DFT results

compound	space group	functional	result
MnCo5	P-62m	DFT (r2SCAN)	field gradient Vzz (Mn) -0.78 ×10²¹ V/m²; field gradient's asymmetry (Mn) 0.00; quadrupole coupling size (Mn) 6.25 MHz; highest NQR line (Mn) 1.87 MHz
CsMgPuS3	Cmcm, orthorhombic	r2SCAN+rVV10	field gradient Vzz (Cs) 5.08 ×10²¹ V/m²; field gradient's asymmetry (Cs) 0.04; quadrupole coupling size (Cs) 0.421 MHz; highest NQR line (Cs) 0.090 MHz; field gradient Vzz (Mg) -1.54 ×10²¹ V/m²; field gradient's asymmetry (Mg) 0.48